Calculated properties

r²SCAN+D3(BJ)-ATM gives the tetragonal ordered Hf0.5Zr0.5SnS4 (100) surface (I-4m2) (4.2 Å thick layer) a surface energy σ of 0.43 J m-2.
PBEsol+DMFT gives tetragonal TiMnCo2 (P4/mmm) a largest long-lived d-shell local moment in the paramagnetic state of 3.421 μB and a maximum short-time (τ = 0) d-shell moment of 3.603 μB.